First-principles data

According to transition-state theory on RPBE//r2SCAN+rVV10, the reaction SiH2(g) → SiH2* (addition to dangling bonds; the Si atom bridges the two sites) at neighbouring atoms of two dimers in one row (bare Si and bare Si) on clean silicon (001) surface with a 2×1 reconstruction (2.36 nm² cell) (remark: r2SCAN+rVV10 missed its lab check on barriers; a lower path may exist; a state with two lone dangling bonds may have a lower, spin-polarized form) has a log10 of the rate constant of crossing the barrier in s⁻¹ (from the adsorbed state, 400 °C) of 5.2, a log10 of the rate constant of crossing the barrier in s⁻¹ (from the adsorbed state, 600 °C) of 7.0, a log10 of the rate constant of crossing the barrier in s⁻¹ (from the adsorbed state, 800 °C) of 8.1 and a log10 of the rate constant of crossing the barrier in s⁻¹ (from the adsorbed state, 1000 °C) of 8.9.
At the transition-state theory on r2SCAN+rVV10 level, the reaction SiHCl3(g) → SiHCl2* + Cl* (dissociative adsorption) at two bonded surface atoms (bare Ge and bare Ge) on H/Si(110) surface, H-covered everywhere but the reaction site (1.25 nm² cell) (remark: this method missed its lab check on barriers) shows a log10 of the rate constant of crossing the barrier in s⁻¹ (from the adsorbed state, 800 °C) of 9.7 and a log10 of the rate constant of crossing the barrier in s⁻¹ (from the adsorbed state, 1000 °C) of 10.0.
At the transition-state theory on HSE06-D3(BJ)//r2SCAN+rVV10 level, the reaction O-H* + O-BCl2* → (O)2BCl* + HCl (later ligand exchange; following O-H* + BCl3 → O-BCl2* + HCl; the grafted B is bonded to one O of the surface) on α-cristobalite SiO2(101) with 4.9 single Si-OH groups per nm² (1.63 nm² cell) (remark: r2SCAN+rVV10 missed its lab check on barriers) shows a log10 of the rate constant of crossing the barrier in s⁻¹ (100 °C) of 0.2, a log10 of the rate constant of crossing the barrier in s⁻¹ (200 °C) of 2.4, a log10 of the rate constant of crossing the barrier in s⁻¹ (300 °C) of 3.8 and a log10 of the rate constant of crossing the barrier in s⁻¹ (400 °C) of 4.8.